{"compound": "HfSnS2Se2", "space_group": "P3m1", "method": "DD-RSH-CAM", "calculated largest energy gap near the Fermi level [eV]": 1.361, "calculated HOMO-LUMO energy gap ΔE_HL [eV]": 1.361}